Computed values

- hafnium zirconium oxide (HfZrO4) (R-3m, no. 166): PBEsol conduction-band effective mass 0.83 m_0
- scandium aluminum nitride (Sc2AlN3) (P-3m1, no. 164): r2SCAN conduction-band effective mass 0.34 m_0
- Sr2AlSbO6 (Fm-3m), +2.25% uniaxial strain along [110]: PBE+D4 conduction-band effective mass 0.24 m_0
- lithium tantalum niobium oxide (Li2TaNbO6) (C2, no. 5): PBEsol conduction-band effective mass 1.65 m_0
- YSc3Al2N6 (Pmm2): PBE (remark: doubtful) conduction-band effective mass 0.32 m_0
- rock-salt CaO (Fm-3m, no. 225): PBE conduction-band effective mass 0.57 m_0; vs measured: CaO (phase not stated): electron mass = 0.68 m_e (700 to 800 K, polaron, Hall mobility)
- O9 Te1 W2 (Cmmm, no. 65): LDA (remark: doubtful) conduction-band effective mass 0.24 m_0
- scandium indium gallium oxide (Sc2InGaO6) (Cm, no. 8): r2SCAN conduction-band effective mass 0.43 m_0